DFT results

AM05 gives Ta_{Al} (13-fold site) in Fe₃Al₂Si₃ [P1̄] (substituted fraction x = 1/8) (remark: doubtful: it includes the strain energy of another functional's geometry) a substitution energy of 1.42 eV.

SevenNet-0 (machine-learned potential) predicts that Hf₃CoNi₂Al₃ [P6̄2m] has a shear modulus (Hill average) of 14.45 GPa, a Young's modulus (Hill average) of 41.78 GPa, an elastic constant C11 of 156.8 GPa, an elastic constant C12 of 128.7 GPa, an elastic constant C13 of 127.4 GPa and an elastic constant C33 of 124.4 GPa.

PBEsol gives the (0 1 0) face of Zr₂Ti₃Si₄ [P2₁/c] (6.8 Å thick film) a work function of 3.31 eV.

r2SCAN gives Vac_{Y} (q = 0) (site 2 of 3) in Y₅Ir₂Pb [Fmmm] (supercell of 32 atoms) a mean outward shift of the defect site's first shell of neighbours of 0.179 Å and a largest shift of a host atom of 0.566 Å.

PBEsol predicts that In_{Ge} (next to 4 Sn) in Sn₅Ge₇ [P3] (substituted fraction x = 1/21) has a density of states within about 0.4 eV of the Fermi level of 0.156 states/eV per atom.

PBEsol predicts that SrPd₂AsP₃ [Imm2] has a formation energy of -0.60 eV/atom.

PBEsol gives Ca₃Zn₂Si₄ [C2/m] a volume of 20.3 Å³/atom.

HSE06 gives Ni substituting for Pd in SrMgPdAg [R3m] (1 in 8) a density of states within about 0.4 eV of the Fermi level of 0.340 states/eV per atom.

MACE-MPA-0 (machine-learned potential) predicts that C_{N} in Ga₃AlN₃P [R3m] (substituted fraction x = 1/12) has a substitution energy of 2.21 eV.

HSEsol gives the (1 1 0) face of ZnGa₄Al₅ [P2/m] (8.1 Å thick film) a work function of 4.36 eV.

r2SCAN gives O_{B} in CrB-type NiB (substituted fraction x = 1/12) a density of states within about 0.4 eV of the Fermi level of 0.358 states/eV per atom.

HISS gives the (0 1 0) face of RuIrCo₃ [Imm2] (5.3 Å thick film) a magnetic moment of 1.88 μB/atom.

HSEsol+SOC gives the (112̄0) face of Ta₃TiC₂Sn₂ [P3m1] (4.8 Å thick film) (remark: doubtful: it includes the strain energy of another functional's geometry) a surface energy of 2.32 J/m2.

HISS predicts that K₂Ni₄Te₃Se [Amm2] has a theoretical band gap of 0.00 eV.

r2SCAN predicts that F_{O} (next to 3 Fe and 1 Zn) in Zn₂VFe₃O₈ [R3̄m] (substituted fraction x = 1/16) (remark: doubtful: the cells may differ in a second way, such as a distortion that only some of them made, so their differences needn't come from the stated change) has a density of states within about 0.4 eV of the Fermi level of 0.361 states/eV per atom, a spin polarisation near the Fermi level of -10.14 %, a net spin moment of the cell of 31.95 μB and a largest spin moment on one atom of 4.002 μB.

HSE06 predicts that the (110) surface of Pd3NiCu2 [P4/mmm] (4.1 Å film) (remark: doubtful: it includes the strain energy of another functional's geometry) has a surface energy of 1.30 J/m2.